Q: What does PBEsol give for As3Ga4InP2 (space group R3m)?
A: The electron effective mass is 0.04 m_e.

Task: estimate the LDA result for InKO2 (space group P6_3/mmc).
Answer: electron effective mass 0.31 m_e

Task: estimate the r2SCAN result for CoAg3C6P6 (space group P-31m).
Answer: electron effective mass 1.94 m_e

Task: estimate the rev-vdW-DF2 result for Br6IrLiRb2 (space group P-3m1).
Answer: electron effective mass 0.90 m_e

Q: What does r2SCAN+D3(BJ) give for AuAsSe4 (space group P-1) (remark: doubtful)?
A: The electron effective mass is 0.56 m_e.

Task: estimate the r2SCAN result for Cl2Cs2I4Te (space group I4/mmm).
Answer: electron effective mass 0.41 m_e

Task: estimate the HSE06+D3(BJ) result for HfS2Se4Zr2 (space group P3m1).
Answer: electron effective mass 0.48 m_e

Task: estimate the HSE06 result for SnSrTe2 (space group Cm).
Answer: electron effective mass 0.33 m_e

Task: estimate the TM result for BaSn2Te3 (space group P-3m1).
Answer: electron effective mass 0.19 m_e

Q: What does r2SCAN give for Al3GaInN5 (space group Imm2)?
A: The electron effective mass is 0.26 m_e.

Task: estimate the PBEsol+D3(BJ) result for Cd4Pb2SSe5 (space group P3m1).
Answer: electron effective mass 0.19 m_e

Task: estimate the PBEsol result for MgO5Zr2 (space group Cmcm).
Answer: electron effective mass 1.48 m_e

Q: What does MS2 give for Au3Se2TaTe2 (space group Cmm2)?
A: The electron effective mass is 0.24 m_e.

Q: What does PBEsol give for AgBr3INa3 (space group Cm)?
A: The electron effective mass is 0.35 m_e.

Task: estimate the LDA result for BeGeK2Te4 (space group I-4).
Answer: electron effective mass 2.98 m_e

Task: estimate the TASK result for BrI2K2Na (space group Immm).
Answer: electron effective mass 0.40 m_e